- SbTaC2 in R3m, no. 160, with the lattice vectors of SbVC2: HSE03 calculated E_gap 0.64 eV
- tetragonal PbTiO3 in P4mm: GW (G0W0@LDA) calculated E_gap 3.19 eV